PET-OMat-S (machine-learned potential) predicts that RuWN2 (space group P3m1) has a heat of formation of 0.1 eV atom⁻¹.
PW91 predicts that TaW2O8 (space group Cmmm) has a heat of formation of -2.4 eV atom⁻¹.
WC predicts that Ti3CN2 (space group Immm) (remark: doubtful: it includes the strain energy of another functional's geometry) has a heat of formation of -1.8 eV atom⁻¹.
MACE-MPA-0 (machine-learned potential) gives Cu3Te2Se (space group P-6m2) a heat of formation of 0.0 eV atom⁻¹.
As measured, GaAs (zincblende, F-43m) has a formation enthalpy of -74.1 kJ/mol (298.15 K). DFT-r2SCAN gives gallium arsenide (GaAs) (space group P63/mmc) a heat of formation of 0.0 eV atom⁻¹.
DFT (LDA) predicts that Ta2SSe3 (space group P3m1) (remark: doubtful: it includes the strain energy of another functional's geometry) has a heat of formation of -0.9 eV atom⁻¹.
DFT-r2SCAN gives Y2Sc3InN6 (space group Cm) (remark: doubtful: it includes the strain energy of another functional's geometry) a heat of formation of -1.7 eV atom⁻¹.
DFT-PBEsol predicts that WCrS6 (space group P4/mmm) (remark: doubtful: the run may have ended in a false, metastable or unconverged electronic or spin state) has a heat of formation of 0.1 eV atom⁻¹.
DFT-PBEsol predicts that ZrTiSi2 (space group Pmn21) has a heat of formation of -0.9 eV atom⁻¹.
DFT-PBEsol predicts that BiSbSTe2 (space group Cm) has a heat of formation of -0.2 eV atom⁻¹.
DFT-r2SCAN predicts that Ge2BiIn3Te8 (space group Pm) has a heat of formation of -0.1 eV atom⁻¹.
DFT-PBE gives In2GaAlS6 (space group P-6m2) a heat of formation of -0.6 eV atom⁻¹.